Simulation summary

Q: What does a mean-field microkinetic model on r2SCAN+rVV10//rev-vdW-DF2 (worse than guessing on published processes) give for thermal ALD of Mo on Mo(110) from MoOF4, then SiH(CH3)3 (doses: 10 Pa for 2 s then 100 Pa for 10 s, with 5 s purges) (remark: this model missed its lab check; saturation is unsure, as dense layers rebuild the surface; no growth of Mo, with solid C favoured; that may be false, as this functional puts deposition too far uphill)?
A: The net Mo loading per cycle at T = 200 °C is 0.00 atoms/nm² and the net Mo loading per cycle at T = 300 °C is 0.00 atoms/nm².